amorphous In-Ga oxide (In:Ga = 2:1), O atom (bonded to 2 In and 1 Ga; to 3 In and 1 Ga without the defect; 2.94 Å from the defect) at an O vacancy (charge +2; the missing O was bonded to 3 In and 1 Ga; nearest metals Ga at 2.1 Å, In at 2.4 Å, In at 2.6 Å, Ga at 3.2 Å and In at 3.3 Å) / r2SCAN (remark: such values missed their lab check; a learned potential made the glass) / ¹⁷O quadrupolar coupling constant C_Q 6.01 MHz / η$_Q$ 0.28